[RPBE//r2SCAN+rVV10] LaCl3 (10-10) surface, reaction La* + 3 Cl* + 2 N2H4(g) → La vacancy + LaCl3(N2H4)2(g) at a top La atom (originally bonded to 8 Cl), 1.96 nm² surface cell (remark: not checked against measurements): overall reaction energy per atom removed = 0.56 eV
[rev-vdW-DF2//r2SCAN+rVV10] fluorinated (-111)-oriented slab of monoclinic HfO2 with 18.3 × 10¹⁴ fluorine atoms per cm², reaction Hf* + 4 F* + en(g) → Hf vacancy + HfF4(en)(g) (en = ethylenediamine) at a top Hf atom (originally bonded to 6 F; already out on the surface, 6.3 Å from its lattice site), reconstructed surface, 1.31 nm² cell (remark: not checked against measurements; the surface has many rebuilt forms, and lower ones may exist; the surface is metastable, as it has a lower form): overall reaction energy per atom removed = 0.23 eV
[RPBE//r2SCAN+rVV10] bare rutile SnO2(110), reaction Sn* + 4 CH3SH(g) → Sn vacancy holding 4 H + Sn(SCH3)4(g) at a top Sn atom (originally bonded to 5 O), 1.29 nm² cell (remark: r2SCAN+rVV10 missed its lab check on which materials etch; sensitive to the slab's thickness): overall reaction energy per atom removed = -1.89 eV
[r2SCAN+rVV10] fluorinated (-111)-oriented slab of monoclinic ZrO2 with 18.0 × 10¹⁴ fluorine atoms per cm², reaction Zr* + 4 F* + iPrOH(g) → Zr vacancy + ZrF3(OiPr)(g) + HF(g) at a top Zr atom (originally bonded to 6 F; already out on the surface, 6.4 Å from its lattice site), reconstructed surface, 1.33 nm² cell (remark: this method missed its lab check on which materials etch; the surface has many rebuilt forms, and lower ones may exist; the surface is metastable, as it has a lower form): overall reaction energy per atom removed = 2.88 eV
[r2SCAN+rVV10] β-ZrF4(100) plus one ZrF4 formula unit, reaction Zr* + 4 F* + 4 SiBr4(g) → ZrBr4(g) + 4 SiFBr3(g) at the added Zr atom (originally bonded to 6 F), 1.54 nm² surface cell (remark: this method missed its lab check on which materials etch): overall reaction energy per atom removed = 0.53 eV
[RPBE//r2SCAN+rVV10] BaF2 (111) surface, reaction Ba* + 2 F* + TMEDA(g) → Ba vacancy + BaF2(TMEDA)(g) (TMEDA = tetramethylethylenediamine) at a top Ba atom (originally bonded to 7 F), 1.48 nm² surface cell (remark: not checked against measurements): overall reaction energy per atom removed = 3.65 eV
[rev-vdW-DF2//r2SCAN+rVV10] fluorinated α-Al2O3 (0001) surface with an F coverage of 15.3 nm⁻², reaction Al* + 3 F* + 3 Hacnac(g) → Al vacancy + Al(acnac)3(g) + 3 HF(g) (acnac = 4-iminopent-2-en-2-olate) at a top Al atom (originally bonded to 3 O and 3 F), 1.37 nm² surface cell (remark: r2SCAN+rVV10 missed its lab check on which materials etch): overall reaction energy per atom removed = 3.81 eV
[r2SCAN+rVV10] bulk crystalline ZnCl2 in Pna21, etch reaction ZnCl2(s) + 2 H(Me2amd)(g) → Zn(Me2amd)2(g) + 2 HCl(g) (Me2amd = N,N'-dimethylacetamidinate): overall reaction energy per atom removed = 2.85 eV